Simulation summary

Crystal; Space group; Functional; Remark; Formation energy per atom [eV atom⁻¹]
Hf4AgCu; P4/mmm; LAK; -; -0.07
MgAgSb; F-43m; DFT (r2SCAN); -; -0.27
Sr2ZrMnO6; Fm-3m; DFT (r2SCAN); not the ground state; -3.12
Gd3MoO6; R-3; DFT (r2SCAN); doubtful: it includes the strain energy of another functional's geometry; -3.25
BeZn3Te4; P-43m; PET-OMAD-S+D3(BJ) (machine-learned potential); -; -0.30
Ta2NbV2N5; P3m1; hybrid DFT (HSE06); -; -1.24
ordered TaW0.5Mo0.5; Fm-3m; DFT (r2SCAN); -; -0.15
CdI3; C2; DFT (PBEsol); -; -0.65
Hf3SiC; Cmcm; MACE-MPA-0 (machine-learned potential); -; -0.85
Ta2BP; P63/mmc; AM05; -; -0.94
ScPtZn; I4mm; DFT (r2SCAN); -; -0.92
WTi4C5; P-6m2; AM05; doubtful: it includes the strain energy of another functional's geometry; -0.22